Simulation summary

When Rb2KRuOF5 (I4mm) is calculated with r2SCAN, the nearest neighbours (Ru–O) is 1.77 Å, the nearest neighbours (Ru–F) is 2.00 Å, the nearest neighbours (K–F) is 2.49 Å and the nearest neighbours (Rb–F) is 3.14 Å. When Rb3NpO4(OH)2·H2O (P21/c) is calculated with r2SCAN, the nearest neighbours (O–H) is 0.97 Å, the nearest neighbours (Np–O) is 1.88 Å and the nearest neighbours (Rb–O) is 2.84 Å. When α-chromium tetrafluoride is calculated with r2SCAN+U+rVV10, the nearest neighbours (Cr–F) is 1.70 Å. We ran r2SCAN on La₃RuC₄ (C2/m) and found that its nearest neighbours (C–C) is 1.32 Å, its nearest neighbours (Ru–C) is 2.01 Å and its nearest neighbours (La–C) is 2.58 Å. We ran r2SCAN+rVV10 on Cs₂KCu₂Br₆ (C2/m) and found that its nearest neighbours (Cu–Br) is 2.32 Å, its nearest neighbours (K–Br) is 3.17 Å and its nearest neighbours (Cs–Br) is 3.60 Å. When Li₄AgCl₅ (P3m1) is calculated with r2SCAN, the nearest neighbours (Li–Cl) is 2.36 Å and the nearest neighbours (Ag–Cl) is 2.54 Å. We ran r2SCAN+U on Cs₂UIBr₅ (I4mm) and found that its nearest neighbours (U–Br) is 2.78 Å, its nearest neighbours (U–I) is 3.04 Å and its nearest neighbours (Cs–Br) is 4.01 Å. We ran r2SCAN on Th₃AgC (Cmcm) and found that its nearest neighbours (Th–C) is 2.56 Å and its nearest neighbours (Th–Ag) is 3.20 Å. We ran r2SCAN+rVV10 on Cs₂CuHgBr₅ (Cmc2₁) and found that its nearest neighbours (Cu–Br) is 2.36 Å, its nearest neighbours (Hg–Br) is 2.64 Å and its nearest neighbours (Cs–Br) is 3.51 Å. When Sr2Ca2Bi2O (I4/mmm) is calculated with r2SCAN+rVV10, the nearest neighbours (Ca–O) is 2.41 Å, the nearest neighbours (Sr–O) is 2.80 Å and the nearest neighbours (Ca–Bi) is 3.33 Å. When Ca3Ce2PaP6 (C2/m) is calculated with r2SCAN, the nearest neighbours (Pa–P) is 2.77 Å, the nearest neighbours (Ce–P) is 2.88 Å and the nearest neighbours (Ca–P) is 2.95 Å. When LaCu₅Ag (Pnma) is calculated with r2SCAN, the nearest neighbours (Cu–Cu) is 2.46 Å, the nearest neighbours (Cu–Ag) is 2.69 Å and the nearest neighbours (La–Cu) is 2.96 Å. We ran r2SCAN on YHf₂N₃ (Immm) and found that its nearest neighbours (Hf–N) is 2.24 Å and its nearest neighbours (Y–N) is 2.32 Å. We ran r2SCAN+rVV10 on C₁₇H₁₅BrN₂O₂ (P-1) and found that its nearest neighbours (C–H) is 1.08 Å, its nearest neighbours (C–O) is 1.22 Å, its nearest neighbours (C–N) is 1.27 Å, its nearest neighbours (C–C) is 1.39 Å and its nearest neighbours (C–Br) is 1.90 Å. We ran r2SCAN on YCu₂ScO₄ (P-3m1) and found that its nearest neighbours (Cu–O) is 1.81 Å, its nearest neighbours (Sc–O) is 2.17 Å and its nearest neighbours (Y–O) is 2.24 Å. We ran r2SCAN+rVV10 on MnNpSe4 (P2/m) and found that its nearest neighbours (Mn–Se) is 2.54 Å and its nearest neighbours (Np–Se) is 2.77 Å. When GaHf₄Se₈ (R-3m) is calculated with r2SCAN+rVV10, the nearest neighbours (Hf–Se) is 2.67 Å and the nearest neighbours (Ga–Se) is 2.86 Å. We ran r2SCAN on Fe₁₄RuIr (Cmmm) and found that its nearest neighbours (Fe–Fe) is 2.45 Å, its nearest neighbours (Fe–Ir) is 2.52 Å and its nearest neighbours (Fe–Ru) is 2.52 Å. When Ag₃GeS₄ (I-42m) is calculated with r2SCAN, the nearest neighbours (Ge–S) is 2.23 Å and the nearest neighbours (Ag–S) is 2.51 Å. We ran r2SCAN on Ag4BrF3 (Cmmm) and found that its nearest neighbours (Ag–F) is 2.36 Å and its nearest neighbours (Ag–Br) is 2.67 Å. We ran r2SCAN+rVV10 on BiCu₂Br₆ (C2/m) and found that its nearest neighbours (Cu–Br) is 2.36 Å and its nearest neighbours (Bi–Br) is 2.87 Å. We ran r2SCAN on Zr₂RuAu (P4/mmm) and found that its nearest neighbours (Zr–Ru) is 2.82 Å and its nearest neighbours (Zr–Au) is 2.99 Å. We ran r2SCAN+rVV10 on C₁₅H₁₄N₂OSe (P-1) and found that its nearest neighbours (C–H) is 1.08 Å, its nearest neighbours (C–C) is 1.35 Å, its nearest neighbours (C–N) is 1.36 Å, its nearest neighbours (C–O) is 1.36 Å and its nearest neighbours (C–Se) is 1.83 Å. When Sr10RhRu4O20 (I4/m) is calculated with r2SCAN, the nearest neighbours (Ru–O) is 1.93 Å, the nearest neighbours (Rh–O) is 1.98 Å and the nearest neighbours (Sr–O) is 2.40 Å.